First-principles data

- titanium disilicide (TiSi2) (Cmcm), interstitial I diffusion, resting state: I_Si + kicked-out Si: PBEsol on rescaled r²SCAN geometries (remark: not checked against measurements; the lowest interstitial has a host atom off its site, which may take a high barrier to reach; the small cell strains the interstitial, raising its energy; the small cell strains the saddle, raising its energy; a lower path may have been missed; reaching this path from the most stable site may cost more) classical (010) in-plane migration barrier (no ZPE) 2.34 eV, diffusion barrier in the (010) plane with r2SCAN zero-point correction 2.33 eV